Computed values

| crystal | space group | method | remark | bulk over shear modulus | longitudinal sound speed [km/s] | transverse sound speed [km/s] | mean sound speed [km/s] | Debye temperature [K] | minimum lattice thermal conductivity [W/(m K)] |
|---|---|---|---|---|---|---|---|---|---|
| TiPt9Cu2 | P4/mmm | r2SCAN | metallic, and in good metals electrons carry most of the heat | 2.96 | 4.43 | 2.14 | 2.40 | 292 | 0.81 |